With HSE06 on r2SCAN geometries, we obtain for an In atom (bonded to 5 O at 2.07 to 2.19 Å) in amorphous 1:2:1 indium-gallium-zinc oxide (defect-free, quenched sample 2) (remark: such values missed their lab check, which had only other elements; a learned potential made the glass) a ¹¹⁵In nuclear quadrupole coupling constant (C_Q) of -231 MHz.

With LAK on r2SCAN geometries, we obtain for an In atom (bonded to 5 O at 2.12 to 2.25 Å) in amorphous 2:1:2 indium-gallium-zinc oxide (defect-free, quenched sample 2) (remark: such values missed their lab check, which had only other elements; a learned potential made the glass) a ¹¹⁵In nuclear quadrupole coupling constant (C_Q) of -177 MHz.